Formula & System & Functional & Remark & Result \\
\hline
amorphous oxide of Ga and Zn in the atomic ratio 5:1 & Ga atom (bonded to 4 O; 3.21 Å from the defect) at interstitial H (charge -1; as H on metal; nearest metals Ga at 1.6 Å, Zn at 1.9 Å, Ga at 3.0 Å, Ga at 3.2 Å and Ga at 3.2 Å) & HSE06 on r²SCAN geometries & such values missed their lab check; a learned potential made the glass; usually not the lowest form at this charge & quadrupole coupling C_Q of ⁷¹Ga -11.9 MHz \\
amorphous oxide of In and Ga in the atomic ratio 1:1 & Ga atom (bonded to 4 O; to 5 O without the defect; 2.42 Å from the defect) at an O vacancy holding one H (charge +1; as H on metal; the missing O was bonded to 3 In and 1 Ga; nearest metals In at 2.0 Å, In at 2.1 Å, Ga at 2.4 Å, In at 2.6 Å and In at 3.8 Å) & LAK on r²SCAN geometries & such values missed their lab check; a learned potential made the glass & quadrupole coupling C_Q of ⁷¹Ga 27.3 MHz \\
amorphous oxide of In and Ga in the atomic ratio 1:2 & Ga atom (bonded to 4 O; 3.23 Å from the defect) at interstitial H (charge -1; as a hydroxyl; nearest metals Ga at 2.4 Å, Ga at 2.5 Å, Ga at 2.5 Å, In at 2.9 Å and Ga at 3.2 Å) & r2SCAN & such values missed their lab check; a learned potential made the glass; metals trap two of the electrons, and in HSE06 such forms are almost never as stable as charge +1 & quadrupole coupling C_Q of ⁷¹Ga -14.5 MHz; field-gradient asymmetry η 0.86 \\
amorphous indium gallium zinc oxide with an atomic ratio of In:Ga:Zn = 2:3:1 & Ga atom (bonded to 5 O; to 4 O without the defect; 2.74 Å from the defect) at an O vacancy with one H 6.0 Å away (charge -1; as H on metal; the missing O was bonded to 1 In and 2 Ga; the metals nearest to the vacant site are In at 2.0 Å, Zn at 2.3 Å, Ga at 2.5 Å, Ga at 3.0 Å and In at 3.1 Å) & LAK on r²SCAN geometries & such values missed their lab check; a learned potential made the glass; it may ionize in a larger cell; metals trap two of the electrons, and in HSE06 such forms are almost never as stable as charge +1 & quadrupole coupling C_Q of ⁷¹Ga 7.5 MHz \\
Ga$_{2}$O$_{3}$ with an amorphous structure & Ga atom (bonded to 4 O; 3.96 Å from the defect) at an O vacancy (charge +2; the missing O was bonded to 3 Ga; nearest metals Ga at 1.7 Å, Ga at 2.0 Å, Ga at 2.8 Å, Ga at 3.3 Å and Ga at 3.3 Å) & r2SCAN & such values missed their lab check; a learned potential made the glass; includes a lasting rearrangement of the glass; the sign means little, as η is near 1 & quadrupole coupling C_Q of ⁷¹Ga 16.4 MHz; field-gradient asymmetry η 0.93 \\
amorphous indium gallium zinc oxide with an atomic ratio of In:Ga:Zn = 1:4:1 & Ga atom (bonded to 4 O; 3.76 Å from the defect) at an O vacancy holding one H (charge -1; as H on metal; the missing O was bonded to 3 Ga; nearest metals Ga at 1.5 Å, Ga at 2.1 Å, Ga at 2.4 Å, Ga at 3.7 Å and Ga at 3.8 Å) & r2SCAN & such values missed their lab check; a learned potential made the glass; metals trap two of the electrons, and in HSE06 such forms are almost never as stable as charge +1 & quadrupole coupling C_Q of ⁷¹Ga -19.3 MHz; field-gradient asymmetry η 0.46 \\
amorphous oxide of Ga and Zn in the atomic ratio 1:2 & Ga atom (bonded to 4 O at 1.83 to 1.95 Å), non-defective cell, melt-quench realization 7 & HSE06 on r²SCAN geometries & such values missed their lab check; a learned potential made the glass; the sign means little, as η is near 1 & quadrupole coupling C_Q of ⁷¹Ga -12.9 MHz \\
amorphous oxide of Ga and Zn in the atomic ratio 1:1 & Ga atom (bonded to 4 O; 2.86 Å from the defect) at an O vacancy holding two H (charge 0; as two H on metals; the missing O was bonded to 2 Ga and 1 Zn; nearest metals Ga at 1.7 Å, Ga at 2.9 Å, Ga at 3.1 Å, Zn at 3.6 Å and Ga at 3.7 Å) & r2SCAN & such values missed their lab check; a learned potential made the glass; includes a lasting rearrangement of the glass & quadrupole coupling C_Q of ⁷¹Ga 19.3 MHz; field-gradient asymmetry η 0.24 \\
amorphous oxide of In and Ga in the atomic ratio 1:5 & Ga atom (bonded to 4 O; 3.80 Å from the defect) at an O vacancy (charge 0; the missing O was bonded to 3 Ga; nearest metals Ga at 1.5 Å, Ga at 1.6 Å, Ga at 2.3 Å, In at 3.5 Å and Ga at 3.7 Å) & LAK on r²SCAN geometries & such values missed their lab check; a learned potential made the glass & quadrupole coupling C_Q of ⁷¹Ga -26.6 MHz \\
amorphous indium gallium zinc oxide with an atomic ratio of In:Ga:Zn = 1:1:4 & Ga atom (bonded to 4 O at 1.83 to 1.88 Å) (the higher in coupling of 2 such), non-defective cell, melt-quench realization 5 & r2SCAN & such values missed their lab check; a learned potential made the glass & quadrupole coupling C_Q of ⁷¹Ga 15.2 MHz; field-gradient asymmetry η 0.28 \\
amorphous oxide of In and Ga in the atomic ratio 3:1 & Ga atom (bonded to 6 O at 1.97 to 2.08 Å), non-defective cell, melt-quench realization 7 & r2SCAN & such values missed their lab check; a learned potential made the glass & quadrupole coupling C_Q of ⁷¹Ga -14.4 MHz; field-gradient asymmetry η 0.06 \\
amorphous oxide of Ga and Zn in the atomic ratio 2:1 & Ga atom (bonded to 4 O; 2.54 Å from the defect) at interstitial H (charge -1; as a hydroxyl; nearest metals Ga at 2.3 Å, Zn at 2.4 Å, Ga at 2.5 Å, Ga at 2.5 Å and Zn at 2.7 Å) & LAK on r²SCAN geometries & such values missed their lab check; a learned potential made the glass; metals trap two of the electrons; includes a lasting rearrangement of the glass & quadrupole coupling C_Q of ⁷¹Ga 13.3 MHz \\
amorphous indium gallium zinc oxide with an atomic ratio of In:Ga:Zn = 1:2:1 & Ga atom (bonded to 4 O; 3.21 Å from the defect) at interstitial H (charge -1; as H on metal; nearest metals Zn at 1.6 Å, Ga at 1.9 Å, Ga at 3.0 Å, Ga at 3.1 Å and Ga at 3.2 Å) & HSE06 on r²SCAN geometries & such values missed their lab check; a learned potential made the glass; usually not the lowest form at this charge & quadrupole coupling C_Q of ⁷¹Ga -10.4 MHz \\
amorphous In-Ga-Zn oxide (In:Ga:Zn = 3:1:2) & Ga atom (bonded to 4 O; 3.57 Å from the defect) at an O vacancy holding one H (charge -1; as H on metal; the missing O was bonded to 1 In and 3 Zn; nearest metals Zn at 1.7 Å, Zn at 1.9 Å, In at 2.0 Å, Zn at 2.1 Å and Zn at 3.3 Å) & LAK on r²SCAN geometries & such values missed their lab check; a learned potential made the glass; it may ionize in a larger cell; metals trap two of the electrons, and in HSE06 such forms are almost never as stable as charge +1 & quadrupole coupling C_Q of ⁷¹Ga 15.5 MHz \\
InGaZnO$_{4}$ with an amorphous structure & Ga atom (bonded to 4 O; 3.07 Å from the defect) at an O vacancy with one H 2.3 Å away (charge +1; as H on metal; the missing O was bonded to 1 In, 1 Ga and 2 Zn; the metals nearest to the vacant site are Ga at 2.0 Å, Zn at 2.2 Å, Zn at 2.4 Å, In at 3.0 Å and Ga at 3.1 Å) & r2SCAN & such values missed their lab check; a learned potential made the glass & quadrupole coupling C_Q of ⁷¹Ga -14.5 MHz; field-gradient asymmetry η 0.38 \\
amorphous indium gallium zinc oxide with an atomic ratio of In:Ga:Zn = 2:1:2 & Ga atom (bonded to 5 O; 3.19 Å from the defect) at interstitial H (charge -1; as a hydroxyl; nearest metals Ga at 2.3 Å, Ga at 2.5 Å, Ga at 2.6 Å, Zn at 2.6 Å and In at 2.6 Å) & HSE06 on r²SCAN geometries & such values missed their lab check; a learned potential made the glass; metals trap two of the electrons, and in HSE06 such forms are almost never as stable as charge +1; includes a lasting rearrangement of the glass & quadrupole coupling C_Q of ⁷¹Ga -16.6 MHz \\